DFT results

At the HSE06, with r2SCAN's spin-orbit correction level, double perovskite tricalcium tungstate (wavelength: 193, thickness: 2000, diameter: 50, bias: 3, gap: HSE06, bands: semilocal) shows a calculated energy gap of the photodiode's absorbing layer of 4.69 eV. At the anisotropic Eliashberg theory in r2SCAN level, strontium calcium bismuth telluride (SrCa3BiTe3) (space group No. 221) shows an anisotropic Eliashberg T_c (r2SCAN) of 0.0 K. According to r²SCAN, anatase hafnium dioxide(100) surface (space group No. 141) has a surface energy σ of 1.19 J/m2. At the r2SCAN+rVV10 level, lutetium magnesium sulfide (LuMg2S3) (space group No. 164) shows a volume of 18.0 Å³ per atom.